Simulation summary

According to DFT (r2SCAN), VNb2WSi4 (Pmmm) (at 12 GPa) has an average DOS within approximately ±0.2 eV of the Fermi level of 0.525 states/eV per atom. According to rSCAN, Nb2CrRu (Fm-3m, no. 225) has an average DOS within approximately ±0.2 eV of the Fermi level of 0.431 states/eV per atom.